DFT results

formula & space group & method & result & lab value \\
\hline
LaSr$_2$SbO$_6$ & P2$_1$/c & HSE06 & calculated E$_g$^dir 5.79 eV; volumetric mass density 5.89 g/cm3; formation energy with respect to competing phases -6 meV atom⁻¹ & LaSr2SbO6 (cubic, Fm-3m): density = 5.91 g/cm³ \\
K$_3$TlSe$_2$O$_6$ & P$\bar{3}$ & HSE06 & calculated E$_g$^dir 4.67 eV; calculated SOC-corrected band gap 3.94 eV; volumetric mass density 3.98 g/cm3; formation energy with respect to competing phases 21 meV atom⁻¹ & - \\
Ga$_2$InAs$_3$ & Cc & HSE06 & calculated E$_g$^dir 1.00 eV; calculated SOC-corrected band gap 0.88 eV & - \\
Ga6SnTe10 & C2 & HSE06 & calculated E$_g$^dir 1.34 eV & - \\
Lu$_2$BaO$_4$ & Cmcm & HSE06 & calculated E$_g$^dir 4.43 eV; calculated SOC-corrected band gap 4.36 eV & - \\
TaPb$_2$TlO$_6$ & C2/m & HSE06 & calculated E$_g$^dir 2.80 eV; calculated SOC-corrected band gap 2.54 eV; volumetric mass density 10.47 g/cm3; formation energy with respect to competing phases 78 meV atom⁻¹ & - \\
Ga$_2$Ca$_3$N$_4$ & I4$_1$/acd & HSE06 & calculated E$_g$^dir 2.79 eV; calculated SOC-corrected band gap 2.78 eV & - \\
La2Sn2O7 & P21/m & HSE06 & calculated E$_g$^dir 4.12 eV & La2Sn2O7 (pyrochlore, Fd-3m): band gap = 4.3 eV \\